Computed values

amorphous SiO₂ surface with an F coverage of 4.1 nm⁻², ligand transfer F* + SiCl(CH3)3 → Cl* + SiF(CH3)3, which hands Cl to a top Si atom (originally bonded to 3 O and 1 F), 1.45 nm² surface cell | transition-state theory on RPBE//r²SCAN+rVV10 (remark: r2SCAN+rVV10 missed its lab check on barriers; one patch of a glass that a learned potential made; the surface is metastable, as it has a lower form) | log10(rate/s⁻¹) per free site, from the gas at 1 Torr and 150 °C: -28.3 | log10(rate/s⁻¹) per free site, from the gas at 1 Torr and 250 °C: -22.9 | log10(rate/s⁻¹) per free site, from the gas at 1 Torr and 350 °C: -19.1